First-principles data

r2SCAN+rVV10 gives PtMoSe4 [P2/m, no. 10] a volume per atom of 21 Å3/atom. DFT (r2SCAN) gives Mg3ZnO4 [Pm-3m, no. 221] (at 20 GPa) (remark: without LO-TO splitting) a highest-frequency Γ mode without LO–TO splitting of 608 cm-1. optB88-vdW predicts that 1T-HfSe2 (+1.6% biaxial strain in the (0001) plane, other dimensions held) has an energy difference ΔE with respect to the unstrained lattice of 5.977 meV atom⁻¹ and an average in-plane normal stress (+ tensile, − compressive) of 2.282 GPa. DFT (PBE) predicts that CuAu-ordered AlGaN2 has a volume per atom of 11 Å3/atom. MACE-MPA-0 (machine-learned potential) predicts that Mn2Ni4TlGa [R-3m, no. 166] (remark: without LO-TO splitting) has a highest-frequency Γ mode without LO–TO splitting of 242 cm-1. DFT (PBE) predicts that TiWN2 [P-6, no. 174] has a density of electronic states g(E) within roughly 0.4 eV on either side of the Fermi level of 0.165 states/eV per atom. DFT (PBEsol) gives Ba2LaAg5S6 [C2/m, no. 12] an average electron effective mass of 0.54 m_0. DFT (r2SCAN) gives Sc3In3AlN7 [Cm] (+3% biaxial strain in the (001) plane) a lattice constant a of 14.36 angstrom, a cell length b of 3.293 angstrom, a length of lattice vector c of 7.763 angstrom, a crystal density of 5.928 g/cm^3, an average nearest-neighbour interatomic distance of 2.227 angstrom and a shortest Al–neighbor distance in the first coordination shell of 2.092 angstrom.